Q: What does PBEsol give for α-V2C?
A: The longitudinal speed of sound is 8.55 km/s, the transverse speed of sound is 4.66 km/s and the Debye temperature is 704 K.
Measurements on VC0.5 (alloy, orthorhombic, Pbcn) find a Debye temperature of 490 K (calorimetric).

Task: estimate the RPBE result for shandite Co3Sn2S2.
Answer: longitudinal speed of sound 4.79 km/s, transverse speed of sound 2.72 km/s and Debye temperature 355 K

Q: What does PBE give for pyrite-type NiSe2?
A: The longitudinal speed of sound is 4.49 km/s, the transverse speed of sound is 2.38 km/s and the Debye temperature is 306 K.
In the lab, NiSe2 (Pa-3) shows a Debye temperature of 297 K (calorimetric).

Task: estimate the optB86b-vdW result for B2 TlBr.
Answer: longitudinal speed of sound 2.31 km/s, transverse speed of sound 1.22 km/s and Debye temperature 129 K
When TlBr (Pm-3m) is measured, the longitudinal speed of sound is 2.142 km/s (CsCl type, single crystal, 298 K, Hill average of single-crystal constants, ultrasonic pulse), the transverse speed of sound is 1.096 km/s (CsCl type, single crystal, 298 K, Hill average of single-crystal constants, ultrasonic pulse) and the Debye temperature is 115 K.